Simulation summary

C15 ZrIr2 was studied in r²SCAN, where its interband ε_2 at 3 eV equals 16 and its interband ε_2 at 5 eV equals 9.8. Within r²SCAN, Sr2Pd5Zn5 (Pmmm) is found to have an interband ε_2 at 0.5 eV of 73, an interband ε_2 at 0.75 eV of 51, an interband ε_2 at 1 eV of 37, an interband ε_2 at 1.25 eV of 22, an interband ε_2 at 1.5 eV of 17 and an interband ε_2 at 2 eV of 11. V8Cr2Co (C2/m) was studied in r²SCAN, where its interband ε_2 at 0.5 eV equals 99, its interband ε_2 at 0.75 eV equals 80, its interband ε_2 at 1 eV equals 65, its interband ε_2 at 1.25 eV equals 47, its interband ε_2 at 1.5 eV equals 40 and its interband ε_2 at 2 eV equals 28. La2MgZn (P4/mmm) was studied in r²SCAN, where its interband ε_2 at 3 eV equals 7.6 and its interband ε_2 at 5 eV equals 5.3. Within r²SCAN, Sr2Ag6InGa (C2/m) is found to have an interband ε_2 at 3 eV of 3.8 and an interband ε_2 at 5 eV of 3.6. Ca2Pt4InSn3 (P-4m2) was studied in r²SCAN, where its interband ε_2 at 0.5 eV equals 86, its interband ε_2 at 0.75 eV equals 55, its interband ε_2 at 1 eV equals 33, its interband ε_2 at 1.25 eV equals 21, its interband ε_2 at 1.5 eV equals 16 and its interband ε_2 at 2 eV equals 11. NiAu3Zn (Cmcm) was studied in r²SCAN, where its interband ε_2 at 0.5 eV equals 30, its interband ε_2 at 0.75 eV equals 17, its interband ε_2 at 1 eV equals 19, its interband ε_2 at 1.25 eV equals 21, its interband ε_2 at 1.5 eV equals 19 and its interband ε_2 at 2 eV equals 17. SrZnGa2Ge (Imm2) was studied in r²SCAN, where its interband ε_2 at 3 eV equals 19 and its interband ε_2 at 5 eV equals 6.2. Ti3Ir4In (P4/mmm) was studied in r²SCAN, where its interband ε_2 at 0.5 eV equals 29, its interband ε_2 at 0.75 eV equals 26, its interband ε_2 at 1 eV equals 31, its interband ε_2 at 1.25 eV equals 21, its interband ε_2 at 1.5 eV equals 20 and its interband ε_2 at 2 eV equals 24. Hf8In2C3N3 (P-3m1) was studied in r²SCAN, where its interband ε_2 at 0.5 eV equals 50, its interband ε_2 at 0.75 eV equals 41, its interband ε_2 at 1 eV equals 38, its interband ε_2 at 1.25 eV equals 26, its interband ε_2 at 1.5 eV equals 23 and its interband ε_2 at 2 eV equals 22. BaPd2Si2 (C2/m) was studied in r²SCAN, where its interband ε_2 at 3 eV equals 6.7 and its interband ε_2 at 5 eV equals 5.8. Within r2SCAN+rVV10, CaY5Te6 (C2/m) is found to have an interband ε_2 at 0.5 eV of 36, an interband ε_2 at 0.75 eV of 7.8, an interband ε_2 at 1 eV of 3.4, an interband ε_2 at 1.25 eV of 2.2, an interband ε_2 at 1.5 eV of 1.9 and an interband ε_2 at 2 eV of 2.2. Pt2InSn (P-6m2) was studied in r²SCAN, where its interband ε_2 at 0.5 eV equals 16, its interband ε_2 at 0.75 eV equals 7.5, its interband ε_2 at 1 eV equals 8.3, its interband ε_2 at 1.25 eV equals 14, its interband ε_2 at 1.5 eV equals 21 and its interband ε_2 at 2 eV equals 9.8. Within r²SCAN, La3YPd12 (P4/mmm) is found to have an interband ε_2 at 3 eV of 19 and an interband ε_2 at 5 eV of 12. Within r²SCAN, ScZr6N8 (Fm-3m) is found to have an interband ε_2 at 0.5 eV of 0.92, an interband ε_2 at 0.75 eV of 0.26, an interband ε_2 at 1 eV of 0.15, an interband ε_2 at 1.25 eV of 0.12, an interband ε_2 at 1.5 eV of 0.15 and an interband ε_2 at 2 eV of 2.8. Mg5Bi (Pmmn) was studied in r²SCAN, where its interband ε_2 at 0.5 eV equals 134, its interband ε_2 at 0.75 eV equals 101, its interband ε_2 at 1 eV equals 66, its interband ε_2 at 1.25 eV equals 44, its interband ε_2 at 1.5 eV equals 30 and its interband ε_2 at 2 eV equals 20. Within r²SCAN, Au5Zn4 (P63/mcm) is found to have an interband ε_2 at 0.5 eV of 184, an interband ε_2 at 0.75 eV of 61, an interband ε_2 at 1 eV of 34, an interband ε_2 at 1.25 eV of 27, an interband ε_2 at 1.5 eV of 17 and an interband ε_2 at 2 eV of 13. LaZnAl (Imma) was studied in r²SCAN, where its interband ε_2 at 0.5 eV equals 58, its interband ε_2 at 0.75 eV equals 50, its interband ε_2 at 1 eV equals 52, its interband ε_2 at 1.25 eV equals 46, its interband ε_2 at 1.5 eV equals 29 and its interband ε_2 at 2 eV equals 27. YRuGa (Pnma) was studied in r²SCAN, where its interband ε_2 at 0.5 eV equals 65, its interband ε_2 at 0.75 eV equals 38, its interband ε_2 at 1 eV equals 29, its interband ε_2 at 1.25 eV equals 28, its interband ε_2 at 1.5 eV equals 28 and its interband ε_2 at 2 eV equals 20. YNiAl3 (Pnma) was studied in r²SCAN, where its interband ε_2 at 3 eV equals 17 and its interband ε_2 at 5 eV equals 9.3. Within r²SCAN, Zr4AlC2Bi (P-6m2) is found to have an interband ε_2 at 0.5 eV of 64, an interband ε_2 at 0.75 eV of 44, an interband ε_2 at 1 eV of 30, an interband ε_2 at 1.25 eV of 25, an interband ε_2 at 1.5 eV of 20 and an interband ε_2 at 2 eV of 16. La5Ga4Al (P4/mmm) was studied in r²SCAN, where its interband ε_2 at 0.5 eV equals 4.8, its interband ε_2 at 0.75 eV equals 25, its interband ε_2 at 1 eV equals 46, its interband ε_2 at 1.25 eV equals 54, its interband ε_2 at 1.5 eV equals 44 and its interband ε_2 at 2 eV equals 23. MnRh2Zn (Fm-3m) was studied in r²SCAN, where its interband ε_2 at 0.5 eV equals 70, its interband ε_2 at 0.75 eV equals 60, its interband ε_2 at 1 eV equals 45, its interband ε_2 at 1.25 eV equals 36, its interband ε_2 at 1.5 eV equals 22 and its interband ε_2 at 2 eV equals 22. Within r²SCAN, LaMgAu2Zn (I-4m2) is found to have an interband ε_2 at 3 eV of 8.4 and an interband ε_2 at 5 eV of 5.7.